DFT results

When CH3CHOH adsorbed on Rh(111) precovered with 1.9 (MeCp) per nm² (1.57 nm² cell) is calculated with rev-vdW-DF2, the net charge of the adsorbed species by Bader analysis is -0.14 e, the change in work function due to adsorption is -0.03 eV and the highest harmonic vibrational frequency of the adsorbate is 3336 1/cm. We ran rev-vdW-DF2 on CHOH on CH3-precovered Ru(0001) (5.9 CH3/nm²) (slab area 1.02 × 10⁻¹⁴ cm² per cell) (remark: an adsorbed state may be short-lived) and found that its net charge of the adsorbed species by Bader analysis is -0.41 e, its change in work function due to adsorption is -0.07 eV and its highest harmonic vibrational frequency of the adsorbate is 3517 1/cm. When the H adatom on Si-terminated tetragonal MoSi2(112) at an initial I coverage of 5.6 nm⁻² (slab area 1.24 × 10⁻¹⁴ cm² per cell) is calculated with rev-vdW-DF2 (remark: the surface itself rearranges; the search may have missed a lower arrangement of the layer), the net charge of the adsorbed species by Bader analysis is -0.42 e, the change in work function due to adsorption is -0.05 eV and the highest harmonic vibrational frequency of the adsorbate is 1588 1/cm. We ran rev-vdW-DF2 on CHCC(CH)O adsorbed on the Ir(100) surface and found that its net charge of the adsorbed species by Bader analysis is -0.66 e, its ΔΦ upon adsorption (1 adsorbate per 1.19 nm²) is 0.23 eV and its highest harmonic vibrational frequency of the adsorbate is 2990 1/cm.